DFT results

Compound; Space group; Case; Method; Result
Bi3O4; -; nanosheet; DFT-LDA; "mean distance to the closest neighbouring atom 2.344 Å; distance between the outermost atomic planes 7.560 Å; a 3.646 Å; mean distance between the O site and its first-shell neighbors 2.473 Å"
Y2GeMoS8; I-4m2; (001)-plane biaxial strain: -2%; GGA-PBEsol; "strain energy Es 6.334 meV per atom; avg. in-plane stress (+ = tension) -2.153 GPa"